Calculated properties

Within r2SCAN+rVV10, RuFeCo2S5 in C2/m, #12 is found to have a net magnetization of 0.06 μ_B/atom.
Within r²SCAN, GaSrLi3Se4 in Pca21, #29 is found to have a net magnetization of 0.00 μ_B/atom.
HfMoO4 in P2/c was studied in r2SCAN+U, where its net magnetization equals 0.00 μ_B/atom.
SnZn2Zr2 in Cm, #8 was studied in r²SCAN (remark: the magnetic order is undecided), where its net magnetization equals 0.01 μ_B/atom.
Within r2SCAN+U, CuCoInO4 in P4122 is found to have a net magnetization of 0.14 μ_B/atom.
Within r2SCAN+rVV10, V2RuO7 in I-42d, #122 is found to have a net magnetization of 0.00 μ_B/atom.
Within r2SCAN+rVV10, AlScSiO5 in P21/c, #14 is found to have a net magnetization of 0.00 μ_B/atom.
Within r2SCAN+U, Sr2YFe3O8 in P4/mmm is found to have a net magnetization of 0.00 μ_B/atom.
Within r²SCAN, Cu4TeSe5 in Pmmn, #59 is found to have a net magnetization of 0.00 μ_B/atom.
Within r2SCAN+U+rVV10, Cr2Si4O11 in C2/m, #12 is found to have a net magnetization of 0.00 μ_B/atom.
RuMnBaNaO6 in F-43m, #216 was studied in r²SCAN, where its net magnetization equals 0.01 μ_B/atom.
Within r2SCAN+U, WFe6SrO13 in Fm-3, #202 is found to have a net magnetization of 0.00 μ_B/atom.
Rb2GeF6 in Fdd2 was studied in r²SCAN, where its net magnetization equals 0.00 μ_B/atom.
Within r²SCAN, Pb4KB3N6 in Im-3m, #229 is found to have a net magnetization of 0.00 μ_B/atom.
MoTa2N5 in P-1, #2 was studied in r²SCAN, where its net magnetization equals 0.00 μ_B/atom.
Within r2SCAN+rVV10, Al2KSbO6 in C2/m, #12 is found to have a net magnetization of 0.00 μ_B/atom.
Cr2Pt2FeTe4 in P3m1, #156 was studied in r²SCAN (remark: the magnetic order is undecided), where its net magnetization equals 0.31 μ_B/atom.
Within r²SCAN, W2Gd2O9 in P21/c, #14 (remark: the magnetic order is undecided) is found to have a net magnetization of 0.00 μ_B/atom.
Within r2SCAN+rVV10, Ti2ScSe6 in C2/m, #12 is found to have a net magnetization of 0.00 μ_B/atom.
Within r²SCAN, In9B in P63/mmc, #194 is found to have a net magnetization of 0.00 μ_B/atom.
Within r2SCAN+rVV10, AuCrGeTe5 in Pm is found to have a net magnetization of 0.00 μ_B/atom.
Within r2SCAN+rVV10, BBi in Im-3 is found to have a net magnetization of 0.00 μ_B/atom.
Within r2SCAN+rVV10, GeV2S5 in P21/m, #11 (remark: the magnetic order is undecided) is found to have a net magnetization of 0.00 μ_B/atom.
Sn4Fe3V3 in P-1, #2 was studied in r²SCAN, where its net magnetization equals 0.00 μ_B/atom.